* WVGeSi₃ (Cm, #8): PET-MAD-S 1.6 (machine-learned potential) (remark: without LO-TO splitting) top optical phonon 415 cm⁻¹
* Cd₃Hg₃S₅Se (P3m1, #156): Stillinger-Weber (force field) (remark: without LO-TO splitting) top optical phonon 374 cm⁻¹
* SrMgSe₂ (R3̄m, #166), -0.75% (0001) biaxial strain: PBEsol (remark: without LO-TO splitting) top optical phonon 256 cm⁻¹
* Si2GeSn (Pmm2), +2% biaxial strain in the (001) plane: LDA (remark: without LO-TO splitting) top optical phonon 435 cm⁻¹
* ScSb (Fm3̄m, #225), constrained to the ScBi lattice: PBE (remark: without LO-TO splitting) top optical phonon 176 cm⁻¹
* SnSiO4 (C2221): MACE-MPA-0 (machine-learned potential) (remark: without LO-TO splitting) top optical phonon 990 cm⁻¹
* ordered In₀.₅Ga₀.₅S (P6̄m2, #187), uniaxial strain ε = -3% along [0001]: PBE+D3(BJ) (remark: without LO-TO splitting) top optical phonon 333 cm⁻¹
* ordered Hf₀.₂₅Ti₀.₇₅S₂ (I4̄2m, #121): PET-OMat-S (machine-learned potential) (remark: without LO-TO splitting) top optical phonon 401 cm⁻¹